Computed values

Zr substituted for one N atom in the top plane of the N-terminated ε-TaN(10-11) surface, Zr relaxes off the site
functional: r2SCAN+rVV10 on rescaled rev-vdW-DF2 geometries
remark: the same calculation in rev-vdW-DF2 missed its lab check on pure metals
substitution energy (Zr taken from solid Zr, N returned to gaseous NH3 minus 3/2 H2): 2.68 eV

Ge (germanium) [Fd-3m], Li_i at the Lomer dislocation, Burgers vector 1/2⟨110⟩, line along ⟨110⟩, glide plane (001), core structure: 5/7 ring, one defect per 16.1 Å of line
functional: dielectric-dependent r2SCAN hybrid on r2SCAN geometries
remark: the same calculation in r2SCAN missed its lab check in Si; an electronic state is unsure; the crystal between the cell's cores is strongly sheared
binding energy to the dislocation (positive if they attract, charge +1): 0.34 eV